Compound, Symmetry, System, Theory, Result, lab value
TiTa2N3, "R-3m, no. 166", -, r²SCAN, G-modulus 204.6 GPa; E-modulus 510 GPa, -
B2S3 (boron sulfide), "Cc, no. 9", start: HSE06, GW (G0W0 from HSE06), theoretical electronic band gap 5.2 eV, B2S3 (phase not stated): band gap 3.7 eV
Sr3BiN, "Pm-3m, no. 221", "temperature: 900, bands: hse06, doping: 20", "Boltzmann transport at a constant relaxation time (r2SCAN's bands fitted to HSE06's, with spin-orbit coupling)", "CRTA Seebeck coefficient α at a p-type carrier density of 10²⁰ cm⁻³ and 900 K 130 uV/K; hole conductivity effective mass m*_c (p = 10²⁰ cm⁻³, T = 900 K) 0.35 m_e; Fermi surface complexity factor at 900 K for a hole concentration of 10²⁰ cm⁻³ 1.1; peak thermoelectric power factor (PF) for holes at 900 K with a constant relaxation time of 10 fs 13.7 μW/(cm K²); peak thermoelectric power factor (PF) for holes along the most favourable axis at 900 K with a constant relaxation time of 10 fs 13.7 μW/(cm K²); p-type PF_best/PF_worst at 900 K and the optimal doping for the best axis 1.0", -
LuB3O6, Pca21, -, DD-r2SCANH with spin-orbit coupling, theoretical electronic band gap 8.8 eV, -
ScMnFe, "Cmcm, no. 63", "double counting: fixed, kelvin: 600", "PBEsol+DMFT at 600 K with a fixed double counting, paramagnetic", "E_g (DMFT, paramagnetic) 0.0 eV; DMFT mass renormalization 2.90; γ per formula unit (DMFT) 37.8 mJ/(mol K²); DMFT local moment m_loc on long timescales 2.00 Bohr magnetons; DMFT instantaneous local magnetic moment 2.77 Bohr magnetons", -
Cr3MnB8, "R-3m, no. 166", NSP calculation, r²SCAN, G-modulus 246 GPa; E-modulus 579 GPa, -
chalcopyrite NaPN2, "I-42d, no. 122", -, r²SCAN, bulk modulus B_0 143 GPa, -
AlB, "R-3m, no. 166", -, r²SCAN, density ρ 2.97 g/cm3; decomposition energy ΔE_d (compound minus competing phases) 56 meV per atom; crystal binding energy relative to isolated atoms 4.88 eV per atom; DOS at E_F 0.18 per eV per atom, -
Sr2LaO3, "P-3m1, no. 164", -, r²SCAN, density ρ 5.11 g/cm3; decomposition energy ΔE_d (compound minus competing phases) 51 meV per atom; crystal binding energy relative to isolated atoms 5.65 eV per atom; DOS at E_F 0.09 per eV per atom, -
BiIr2O6, "P-31m, no. 162", -, r²SCAN, G-modulus 59 GPa; E-modulus 156 GPa, -
La2CoSn4, "Amm2, no. 38", "wavelength: 633, thickness: 10", r²SCAN, minimum ħω_p over polarizations 1.34 eV; ratio of the second-largest to the largest principal plasma energy 0.53; reflectivity R(λ = 633 nm) 52 %; localized surface plasmon resonance quality factor −ε_1/ε_2 at 633 nm 0.00; L* 76; a* 1, -
ZnGeC, "P1, no. 1", -, r²SCAN, volume 16 Å3/atom, -
2H-niobium diselenide, -, -, r²SCAN, maximum hopping amplitude t_max of the frontier d bands 0.852 eV; on-site energy spread within the frontier d manifold 2.23 eV; bandwidth W of the frontier d states 5.49 eV; dimension of the network formed by the dominant hoppings t_ij 2, -
TiTa3N6, "C2/m, no. 12", -, r²SCAN, density ρ 9.22 g/cm3; decomposition energy ΔE_d (compound minus competing phases) 43 meV per atom; crystal binding energy relative to isolated atoms 7.09 eV per atom; DOS at E_F 0.09 per eV per atom, -
YBe[BO3(OH)](OH), "P2_1/c, no. 14", -, r2SCAN+rVV10, total magnetic moment per atom 0.0 μB per atom, -
MnFe2O4 (manganese ferrite), "P3m1, no. 156", -, r2SCAN+U+rVV10, density ρ 4.70 g/cm3; decomposition energy ΔE_d (compound minus competing phases) 120 meV per atom, "MnFe2O4 (spinel, Fd-3m): density 5 g/cm³ (X-ray density)"
MgZnAlNbO6, "R3, no. 146", -, PBEsol, bulk modulus B_0 201 GPa, -
SiB2CS2, "R3m, no. 160", -, derived from diffusion Monte Carlo on cohesion (with LDA's fixed nodes) and from the RPA on formation and cohesion (on r2SCAN's orbitals), RPA underestimate of E_coh 0.35 eV per atom, -
Ti2CuSn, I4/mcm, -, r²SCAN, volume 17 Å3/atom, -
ScGeNbO6, "P312, no. 149", -, "the learned potential PET-MAD, at its own relaxed structure and not DFT's", V_0 (MLIP-relaxed structure) 10.66 Å3/atom; formation energy from a machine learning potential at its own optimized geometries -2.714 eV per atom; energy relative to competing phases from a machine-learning potential at its own optimized geometries 138 meV per atom, -
Be2B (diberyllium boride), "I4/mcm, no. 140", -, r²SCAN, formation energy per atom 0.2 eV per atom, Be2B (Fm-3m): formation enthalpy -16.7 kcal/mol (298 K)
LiCa2Mn2P3, "P6_3/mmc, no. 194", -, r²SCAN, density ρ 3.09 g/cm3; decomposition energy ΔE_d (compound minus competing phases) 21 meV per atom; crystal binding energy relative to isolated atoms 3.84 eV per atom, -
MoPNSe3, "C2/m, no. 12", -, r2SCAN+rVV10, density ρ 5.17 g/cm3; decomposition energy ΔE_d (compound minus competing phases) 63 meV per atom; crystal binding energy relative to isolated atoms 4.19 eV per atom, -
Ag2TaXeF11, "C2/c, no. 15", -, r2SCAN+rVV10, bulk modulus B_0 23 GPa, -